First-principles data

HSEsol run on hexagonal AlSb3Zr5 (P63/mcm), neutral Sb-on-Al antisite defect, 36-atom cell finished: density of states N(E) averaged over approximately E_F ± 0.4 eV = 0.379 states/eV per atom
r2SCAN run on monoclinic Al5Co2Rh2Ru (Cm), Fe substitutional on Al (next to 6 Al, 3 Co, 4 Rh and 1 Ru), 1 in 15 finished: density of states N(E) averaged over approximately E_F ± 0.4 eV = 0.246 states/eV per atom, spin polarization ratio near the Fermi energy = 3.21 %, total magnetic moment per cell = 5.226 μB, max. atomic spin moment m_s = 3.289 μB
BEEF-vdW run on tetragonal Sc4SiTe3 (I4/mmm), Ni substitutional on Si, 1 in 4 finished: density of states N(E) averaged over approximately E_F ± 0.4 eV = 0.480 states/eV per atom
HSE06 run on Sc6Sb2As3Te (C2/m), neutral Sc vacancy (next to 3 As and 3 Sb), 36-atom cell finished: density of states N(E) averaged over approximately E_F ± 0.4 eV = 0.173 states/eV per atom
r2SCAN run on monoclinic AgAuMgPt (P2/m) (remark: doubtful) finished: density of states N(E) averaged over approximately E_F ± 0.4 eV = 0.343 states/eV per atom
BEEF-vdW run on Pd4Ag5Sn3 (P3m1) finished: density of states N(E) averaged over approximately E_F ± 0.4 eV = 0.366 states/eV per atom
r2SCAN+SOC run on cubic CaPd7 (Fm-3m), neutral Ca vacancy, 32-atom cell finished: density of states N(E) averaged over approximately E_F ± 0.4 eV = 1.202 states/eV per atom
PBEsol run on TiTa2V3C3 (P3m1), Mn substituting for V (site 1 of 3), 1 in 12 finished: density of states N(E) averaged over approximately E_F ± 0.4 eV = 0.643 states/eV per atom, spin polarization ratio near the Fermi energy = -3.08 %, total magnetic moment per cell = 1.2 μB, max. atomic spin moment m_s = 1.012 μB